Computed values

B migration along the Si¹⁺–Si¹⁺–O path at the Si(110)/SiO<sub>2</sub> interface (model A, entry 29, Si–Si bond length 2.38 Å, Si–O–Si bond angle 143°) | HSE06 (VASP, on relaxed structures, hybrid on mesh: True) | migration barrier: 1.27 eV
Si hopping along Si⁰-Ge(for Si¹⁺)-O at a Si(110)/SiO2 interface, model B (entry 28: Si-Si 2.34 Å, Si-O-Si 133°) | HSE06 (VASP, on relaxed structures, arrangements: 3, test path: True) | migration barrier: 0.88 eV
C transfer between bridging O atoms on the same Si⁴⁺ (Si–O–Si angles 137° and 138°) around site 79 in a-SiO<sub>2</sub> model A | PET-MAD (a learned potential, repeats: 2x2x1) | migration barrier: 2.21 eV
O hopping along O-Si⁴⁺-O in amorphous SiO2, model E (around 14: Si-O-Si 117° and 120°) at -5.0% strain | r²SCAN (VASP, on a learned potential's structure) | migration barrier: 1.20 eV